Compound	Space group	Functional	Remark	Net moment [μB per atom]
β-GaSe	-	rev-vdW-DF2	-	0.00
rhombohedral Ba3Ge2C6H3	R3m	DFT-r2SCAN	-	0.00
orthorhombic IrFeB4	Pmm2	DFT-r2SCAN	-	0.15
cubic GaNiNb	F-43m	r²SCAN+rVV10	-	0.00
orthorhombic CuBa2LiAs2	Pmma	DFT-r2SCAN	-	0.00
Sr2Ti2O5	P4/mmm	DFT-r2SCAN	-	0.04
rhombohedral NbBiBa2O6	R-3	r²SCAN+rVV10	-	0.00
CsAlSi2O6	C2221	DFT-r2SCAN	-	0.00
TeO2	Pnma	r²SCAN+rVV10	-	0.00
tetragonal TiZrPb2O6	P4mm	DFT-r2SCAN	-	0.00
hexagonal Zn2Sr	P6/mmm	DFT-r2SCAN	-	0.00
NiSi	Pmmn	DFT-r2SCAN	-	0.00
RaPdHg	P-62m	DFT-r2SCAN	-	0.00
triclinic Nb3Ba4KS12	P-1	DFT-r2SCAN	-	0.00
Cu3Se2	P-421m	r²SCAN+rVV10	the magnetic order is undecided	0.11
tetragonal HfSiSe	P4/nmm	DFT-PBEsol	-	0.00